Simulation summary

Zr_Al at the (112)[1-10] symmetric tilt grain boundary in θ-CuAl₂, solute swapped for an Al atom 2.8 Å from the plane of the boundary, one per 0.83 nm² of boundary area
functional: r²SCAN
remark: not checked against measurements
segregation energy from a substitutional site in bulk CuAl2 (negative if bound): -0.25 eV

Ni substituting for Cu at the coincidence interface of Al-terminated θ-CuAl2(001) with O-terminated α-quartz SiO2(0001), one solute atom per 1.08 nm², matched at 3:5 surface cells, rotated by 15°, SiO2 strained by 3.5% and -0.4%
functional: GGA-PBEsol
remark: not checked against measurements; an idealized interface, with no sites tried inside the SiO2; the partner has distorted
segregation energy from a substitutional site in bulk CuAl2 (negative if bound) (most stable site): -0.26 eV

Si replacing Al at the metastable variant of the coincidence interface between θ-CuAl₂(001) with Al termination and WC-type TaN(0001) with Ta termination, substituting on the most compressed Al site, one solute atom per 1.08 nm², matched at 3:15 surface cells, rotated by 15°, TaN strained by 0.1% and -3.7%
functional: r²SCAN
remark: not checked against measurements; an idealized interface, with no sites tried inside the TaN; the clean interface may be only metastable
segregation energy from a substitutional site in bulk CuAl2 (negative if bound): -0.28 eV